Simulation summary

At the r2SCAN level, Tm2Ir3Cu (space group R-3m) (remark: 4f levels left out) shows a computed band gap E<sub>g</sub> of 0.00 eV.
At the HSE06 level, rhombohedral BaBi<sub>2</sub>Na<sub>4</sub> (space group R-3m, No. 166) shows a computed band gap E<sub>g</sub> of 0.63 eV.
According to vdW-DF-cx, hexagonal Se<sub>3</sub>Ta<sub>2</sub>Te (space group P6<sub>3</sub>mc, No. 186) has a computed band gap E<sub>g</sub> of 0.00 eV.
According to r2SCAN, monoclinic Cr<sub>2</sub>F<sub>3</sub>H<sub>2</sub> (space group C2/c, No. 15) has a computed band gap E<sub>g</sub> of 0.00 eV.